Computed values

We ran PBEsol+D3(BJ) on magnesium germanium nitride [R3m, #160] and found that its enthalpy of formation is -0.7 eV atom⁻¹.